Computed values

Ge3Sn (P-4m2) / PET-OMAD-S (machine-learned potential) / cell volume per atom: 26 Å³ per atom
IrNiSi2 (Pmn21) / PET-OMat-S (machine-learned potential) (remark: without LO-TO splitting) / top zone-centre optical mode: 456 cm^-1
Hg2AsBr (R3m, #160) / SevenNet-0 (machine-learned potential) / Hill shear modulus: 4.97 GPa / polycrystalline Young's modulus (Hill): 13.96 GPa / second-order elastic constant C11: 47.25 GPa / second-order elastic constant C12: 34.01 GPa / second-order elastic constant C13: 10.55 GPa / second-order elastic constant C33: 29.65 GPa
HfTi3O8 (P2, #3), +2.25% equibiaxial strain in (001), other strain components zero / PET-OMAD-S (machine-learned potential) / ΔE vs. the undeformed cell: 14.49 meV/atom / avg. in-plane stress (+ = tension): 9.221 GPa